[r2SCAN+rVV10] Cu2InGaS4 in I-4: calculated band gap E_g = 0.81 eV